Computed values

r2SCAN run on BeMnO3 [R-3c] finished: shear modulus = 152 GPa, Young's modulus = 378 GPa
r2SCAN+rVV10 run on monoclinic Nb2O3F3 [Cm] finished: shear modulus = 22 GPa, Young's modulus = 50 GPa
r2SCAN run on orthorhombic TiPdPb [Fmm2] finished: shear modulus = 37 GPa, Young's modulus = 100 GPa
r2SCAN+rVV10 run on Pt5Hf4SnS20 [C2/m] finished: shear modulus = 25 GPa, Young's modulus = 62 GPa
r2SCAN+rVV10 run on GaAlSe3 [R3m] finished: shear modulus = 24 GPa, Young's modulus = 60 GPa
r2SCAN run on triclinic BaLa7Y7HfO24 [P1] finished: shear modulus = 66 GPa, Young's modulus = 172 GPa
r2SCAN run on orthorhombic BaGa2Si4 [Fddd] finished: shear modulus = 33 GPa, Young's modulus = 85 GPa
r2SCAN run on orthorhombic Mg2SnN [Pbcm] finished: shear modulus = 26 GPa, Young's modulus = 70 GPa
r2SCAN run on Dy2Si2O7 [P-1] finished: shear modulus = 56 GPa, Young's modulus = 148 GPa
r2SCAN run on rhombohedral Ni3BeSi4 [R-3m] finished: shear modulus = 100 GPa, Young's modulus = 254 GPa
r2SCAN run on tetragonal (NH4)4NbW4O15 [P-4] finished: shear modulus = 124 GPa, Young's modulus = 312 GPa
r2SCAN+rVV10 run on monoclinic YC (yttrium monocarbide) [C2/m] finished: shear modulus = 42 GPa, Young's modulus = 104 GPa